DFT results

r2SCAN-D4//ωB97X-D3(BJ) run on gas-phase dissociative electron attachment e⁻ + GaMe2(SiH3) → GaMe(SiH3) + CH3⁻ (remark: not checked against measurements) finished: thermochemical threshold energy at 0 K = 3.02 eV
r2SCAN-D4//ωB97X-D3(BJ) run on gas-phase dissociative electron attachment e⁻ + TeH(OMe) → TeH + OCH3⁻ (remark: not checked against measurements) finished: thermochemical threshold energy at 0 K = 0.42 eV
CCSD(T)//ωB97X-D3(BJ) run on gas-phase dissociative electron attachment e⁻ + SiH(OMe)3 → Si(OMe)3⁻ + H (remark: not checked against measurements) finished: thermochemical threshold energy at 0 K = 2.72 eV
r2SCAN-D4//ωB97X-D3(BJ) run on the gas-phase ion-pair formation e⁻ + MoHF5 → MoHF4⁺ (rearranged) + F⁻ + e⁻ (remark: not checked against measurements; lacks the spin-orbit correction) finished: thermochemical threshold energy at 0 K = 10.11 eV